tetragonal SrMg4Ge3 (space group P4/mmm) was studied in r²SCAN, where its lattice parameter along the a axis equals 4.532 Å, its unit-cell parameter c equals 8.764 Å, its mass density equals 3.715 g/cm3, its average nearest-neighbor distance equals 2.778 Å and its mean Sr–neighbor distance (16 nearest neighbors) equals 3.522 Å.
monoclinic Sn2Si3Ge2C (space group Pm) was studied in HSE06 (remark: doubtful: it includes the strain energy of another functional's geometry), where its E_form equals 0.34 eV/atom.
A (001) slab of monoclinic Al2O3 (space group P2_1/c) (t_film = 7.5 Å) was studied in GGA-PBEsol, where its ionization energy equals 6.83 eV.
Within GW (G0W0 from PBEsol), trigonal LiZr2N3 (space group P-3m1) is found to have a computed band gap of 2.48 eV.
Mg2Y3 (space group P4/mmm) was studied in HSE12s, where its density of states N(E) averaged over approximately EF ± 0.2 eV equals 1.035 states/eV per atom.
Within PET-OMAD-S+D3(BJ) (machine-learned potential), MgCu2SiSTe3 (space group Cm) is found to have a V/N of 23.8 Å³/atom.
Within HISS+SOC, the (11-20) surface of IrF3 (space group R-3c) (12.4 Å film) is found to have a computed band gap of 3.28 eV.
Within rVV10, 6R-TaSe2 is found to have a density of states N(E) averaged over approximately EF ± 0.4 eV of 0.576 states/eV per atom.
A neutral N interstitial in Ta3Ti2VC6 (space group P-1) (24-atom cell, from the pure elements) was studied in r²SCAN, where its ΔEf equals 4.21 eV.
Within rVV10, monoclinic NpSeO5 (space group P2_1/m) is found to have an E_form of -2.04 eV/atom.
Tin-site gallium (Ga_Sn) in rhombohedral CaMn2SnO6 (space group R3) (sublattice concentration 1/4) was studied in r2SCAN+rVV10, where its substitution energy equals -0.20 eV.
Within r²SCAN, Ir4Rh (space group I4/m) is found to have a density of states N(E) averaged over approximately EF ± 0.2 eV of 0.960 states/eV per atom.
Within MACE-MPA-0 (machine-learned potential), Y7CoIrTe2 (space group Cm) is found to have a G_VRH of 30.20 GPa, a polycrystalline Young's modulus (Hill) of 78.43 GPa, a frequency of the highest optical mode at Γ in the computed cell of 176.4 cm-1, a formation energy referenced to the Imm2 phases of Y7Co2Te2 and Y7Ir2Te2 of -0.744 meV/atom, a Poisson's ratio (Voigt–Reuss–Hill average) of 0.298 and a longitudinal wave speed cL in a polycrystal of 4.059 km/s.
A (100) slab of tetragonal SrCoNiP2 (space group I-4m2) (t_film = 5.7 Å) was studied in HSEsol, where its net magnetic moment μ equals 0.14 μ_B/atom.
monoclinic Al2V2O7 (space group C2/c) was studied in GGA-PBEsol, where its softest optical mode frequency at q = 0 (negative if unstable) equals 67.34 cm-1.
Within r²SCAN, a (110) slab of cubic ZrAgZn2 (space group Fm-3m) (t_film = 6.8 Å) is found to have a surface energy σ of 1.47 J/m².
Within HSE06, a (100) slab of FePd2Cu (t_film ≈ 8 Å, surface ∥ parent {110}_tet) is found to have a computed band gap of 0.00 eV.
A (100) slab of okayamalite (Ca2B2SiO7) (t_film = 7.1 Å) was studied in HSE06, where its computed minimum direct band gap equals 5.953 eV.
Within r²SCAN, a sheet of Mo2SSe2Te (space group C2/m) (1 layer) (remark: doubtful) is found to have an EA of 3.47 eV.
monoclinic Hf2TiN3 (space group P2_1/m) was studied in r²SCAN, where its shortest nearest-neighbor distance equals 2.163 Å.
Within r2SCAN+rVV10, Sc6NiZn5 (space group Cmmm) is found to have an E_form of -0.43 eV/atom.
A (100) slab of orthorhombic EuI2 (space group Pnma) (t_film = 12.1 Å) was studied in r²SCAN, where its ionization energy equals 4.21 eV.
A (11-20) slab of rhombohedral BaHfP2 (space group R-3m) (t_film = 5.8 Å) was studied in GGA-PBEsol, where its surface energy σ equals 1.06 J/m².
Within PET-OMat-S (machine-learned potential), germanium-site antimony (Sb_Ge) in tetragonal Zr4NiGe (space group I422) (sublattice concentration 1/4) is found to have a substitution energy of 0.46 eV.
Zn substituting for Al in TiMo5Al2 (space group P-4m2) (12.5% Zn) was studied in r²SCAN, where its lattice parameter along the a axis equals 4.971 Å, its unit-cell parameter c equals 4.928 Å, its average nearest-neighbor distance at the 12-coordinate dopant site equals 2.769 Å and its ΔV_atom/V_atom equals -0.168 %.
Within GAM, carbon-site boron (B_C) (site 1 of 3) in orthorhombic EuH2C2O6 (space group Amm2) (sublattice concentration 1/8) is found to have a total spin moment ms of the cell of 25 μ_B and a maximum site-projected spin moment of 6.356 μ_B.
A (010) slab of monoclinic YNbO4 (space group P2/c) (t_film = 10.8 Å) was studied in r2SCAN+D3(BJ), where its surface energy σ equals 1.66 J/m².
monoclinic AgBi2F8 (space group C2/m) was studied in r²SCAN (remark: without LO-TO splitting), where its highest optical phonon frequency at Γ equals 387 cm-1.
Within MACE-MPA-0+D3(BJ) (machine-learned potential), a neutral vacant tin site (Va_Sn) (3-fold site) in monoclinic Sn2O3 (space group C2/m) (30-atom supercell, O-rich conditions) is found to have a ΔEf of -1.77 eV.
Cu2InAlS4 (space group I-42m) was studied in WC, where its CBM effective mass equals 0.16 m_0.
rhombohedral LiSnAs (space group R-3m) was studied in LDA, where its computed band gap equals 0.00 eV.
Antimony-site arsenic (As_Sb) in orthorhombic InAlPSb (space group P222_1) (25% As doping) was studied in LC-ωPBE (remark: doubtful: differences from other cells or methods may come from unequal k-meshes, smearings or other settings), where its computed largest spacing between adjacent energy levels near the Fermi level equals 5.303 eV and its computed HOMO-LUMO energy gap ΔEHL equals 5.303 eV.